Calculated properties

AtO2PbSb (Cmcm) by DFT-r2SCAN => electron effective mass along a 0.32 m0, effective electron mass in the c direction 0.35 m0, electron effective mass along [010] 0.40 m0
BaAgScSe3 (barium silver scandium selenide) (Cmcm) by r²SCAN+rVV10 => electron effective mass along a 0.45 m0, electron effective mass along [010] 1.6 m0, effective electron mass in the c direction 1.7 m0